DFT results

Compound & Functional & Remark & Distance to the nearest Ru atom (at the easiest hop's saddle) [Å] & Height above the clean surface's outermost atom (at the easiest hop's saddle) [Å] & Bader charge (at the easiest hop's saddle) [e] & Magnitude of its Hirshfeld spin moment (at the easiest hop's saddle) [μB] \\
\hline
isolated Co adatom on Ru(0001) under 3% biaxial tensile strain & r2SCAN+rVV10 & the program warned about an electronic state & 2.32 & 1.73 & 0.18 & 2.32 \\